First-principles data

We ran r²SCAN on zinc-blende SiC (3C, F-43m) with 3.12% Be substitution on the C sublattice (1.5×10²¹ dopants/cm³) (neutral dopants in a periodic supercell, lattice constants fixed at the undoped r2SCAN values, -42m site symmetry) (remark: not checked against measurements; another form is close in energy, and other methods may prefer it) and found that its calculated change in the band gap from the dopants' lattice strain alone is 0.009 eV.
When bismuth-doped diamond (Fd-3m, 1.56% of C sites substituted, 2.8×10²¹ cm⁻³) (periodic charge-neutral doping, pristine r2SCAN lattice constants) is calculated with r²SCAN (remark: not checked against measurements), the calculated change in the band gap from the dopants' lattice strain alone is -0.135 eV.